amorphous Al₂O₃ with 7.2 OH/nm², MoO2Cl2 adsorbed on a full inhibitor layer of phenol (bound by phenol + OH* → C6H5O* + H2O; 3.6 per nm²), A = 1.11 nm² per cell | transition-state theory on r²SCAN+rVV10 (remark: not checked against measurements; one patch of a glass that a learned potential made; the slab has a lower form; with estimated vibrations) | k_B T² d ln k_des/dT for molecular desorption at 400 °C 0.44 eV | log10 of the pre-exponential factor for molecular desorption in s⁻¹ at 400 °C 16.4 | log10 k_des (k_des in s⁻¹) for desorption of the intact molecule at 250 °C 12.1 | log10 k_des (k_des in s⁻¹) for desorption of the intact molecule at 400 °C 13.1
bare ruthenium(0001), TiCl4 adsorbed on a full inhibitor layer of (dimethylamino)trimethylsilane (bound by SiMe3(NMe2) → SiC5H14N* + ½ H2; 1.9 per nm²), less one molecule per cell,, A = 1.57 nm² per cell | transition-state theory on rev-vdW-DF2//r²SCAN+rVV10 (remark: not checked against measurements; with estimated vibrations) | k_B T² d ln k_des/dT for molecular desorption at 250 °C 3.07 eV | log10 k_des (k_des in s⁻¹) for desorption of the intact molecule at 150 °C -19.0 | log10 k_des (k_des in s⁻¹) for desorption of the intact molecule at 250 °C -12.0 | log10 k_des (k_des in s⁻¹) for desorption of the intact molecule at 350 °C -7.3
a-HfO₂ surface covered with fluorine at 6.7 atoms/nm², butanethiol adsorbed, A = 1.19 nm² per cell | transition-state theory on r²SCAN+rVV10 (remark: not checked against measurements; includes a rearrangement of the surface; one patch of a glass that a learned potential made; the slab has a lower form) | k_B T² d ln k_des/dT for molecular desorption at 250 °C 1.28 eV | log10 of the pre-exponential factor for molecular desorption in s⁻¹ at 250 °C 18.0 | log10 k_des (k_des in s⁻¹) for desorption of the intact molecule at 150 °C 2.7 | log10 k_des (k_des in s⁻¹) for desorption of the intact molecule at 250 °C 5.7 | log10 k_des (k_des in s⁻¹) for desorption of the intact molecule at 350 °C 7.6 | log10 k_des (k_des in s⁻¹) for desorption of the intact molecule at 450 °C 9.1
OH- and NH-terminated β-Si₃N₄(0001) (6.0 OH/nm², 6.0 NH/nm²), tricarbonyl(trimethylenemethane)ruthenium adsorbed, A = 1.50 nm² per cell | transition-state theory on ωB97M-V//r²SCAN+rVV10 (remark: not checked against measurements; the slab has a lower form) | k_B T² d ln k_des/dT for molecular desorption at 250 °C 0.60 eV | log10 k_des (k_des in s⁻¹) for desorption of the intact molecule at 150 °C 10.2 | log10 k_des (k_des in s⁻¹) for desorption of the intact molecule at 250 °C 11.6 | log10 k_des (k_des in s⁻¹) for desorption of the intact molecule at 350 °C 12.5 | log10 k_des (k_des in s⁻¹) for desorption of the intact molecule at 450 °C 13.1